First-principles data

pseudomorphic W on Ag(111), 2 monolayers by r2SCAN+rVV10 => work function 4.56 eV, shortest distance from the first layer to substrate Ag 2.91 Å, Bader charge per atom of the first layer 0.15 e, magnitude of the top layer's Hirshfeld spin moment per atom 0.00 μB, top layer's d-band centre relative to the Fermi level 0.15 eV